LiUO3 (R3c): theory against experiment

Formation energy: calculated: r²SCAN+U -3.167 eV/atom; r2SCAN -3.189 eV/atom | expt.: -1522.3 kJ/mol, or -3.1555 eV/atom (formation enthalpy, 298.15 K); -1522.3 kJ/mol, or -3.1555 eV/atom (formation enthalpy, 298.15 K, solution calorimetry)